First-principles data

Compound  Space group  System  Functional  Remark  Result
tetragonal Cu$_{20}$Zn$_{3}$Be$_{7}$O$_{40}$  I$\bar{4}$m2, No. 119  -  HSE  -  calculated band gap 1.60 eV
LuInF6  Fm-3m  -  HSE  -  calculated smallest valence-to-conduction band separation at the same k-point 8.13 eV
cubic Fe$_{4}$GaS$_{8}$  F$\bar{4}$3m, No. 216  -  GGA-PBEsol  -  atomic volume 15.2 A^3/atom
MnOs2O6  C2/m  -  r²SCAN  -  maximum local magnetic moment 2.87 μB; spontaneous magnetization 0.00 T; abs(P(E$_{F}$)) 0.00 %
hexagonal Ti$_{3}$CrCo$_{4}$Si$_{4}$  P$\bar{6}$2m, No. 189  -  r²SCAN  -  calculated band gap 0.00 eV
monoclinic MgCo$_{2}$Si$_{4}$O$_{10}$F$_{2}$  C2/m, No. 12  -  r2SCAN+U+rVV10  the magnetic order is undecided  net spin moment 0.32 μB per atom
betaII-Li$_{3}$VO$_{4}$  -  -  HSEsol  -  net spin moment 0.00 μB per atom
Ga3WN5  P21  -  r²SCAN  -  atomic volume 12.9 A^3/atom
cubic LiSc$_{4}$AlSe$_{8}$  F$\bar{4}$3m, No. 216  -  r²SCAN  -  net spin moment 0.00 μB per atom
hexagonal Y$_{4}$Sc$_{4}$Rh$_{9}$B$_{10}$  P6/mmm, No. 191  NM calculation  r²SCAN  -  calculated band gap 0.00 eV
Fe3Co4B3  P63mc  (0001) surface  r²SCAN  -  surface energy γ 2.48 J/m²
rhombohedral ScInO$_{3}$  R$\bar{3}$, No. 148  -  r²SCAN  -  calculated smallest valence-to-conduction band separation at the same k-point 4.09 eV